Calculated properties

When a top Hf atom (originally bonded to 6 F) carrying 3 OiPr (the surface has 3 F fewer) on HfF4(100) surface (1.52 nm² surface cell) is calculated with r2SCAN+rVV10 (remark: a state may be metastable), the Bader charge of the Hf atom is 2.77 e, the Q_Bader(ligands, total) is -1.74 e, the outward shift of the Hf atom is 0.19 Å, the length of the shortest bond between Hf and a surface atom is 2.19 Å and the CN of Hf to the surface (remaining bonds, excluding ligands) is 4.
When the 180° domain wall on (11-20) in wurtzite Al0.083In0.917N (the armchair inversion boundary, one random arrangement of 240 sites) is calculated with r2SCAN+rVV10, the a-axis lattice parameter (single domain) is 3.498 Å and the unit-cell parameter c in the single-domain state is 5.647 Å.